Calculated properties

According to HSE06, the (11$\bar{2}$0) face of rhombohedral MoTi$_3$C$_3$N (space group R3m, rhombohedral) (4.5 Å film) has a computed band gap of 0.00 eV.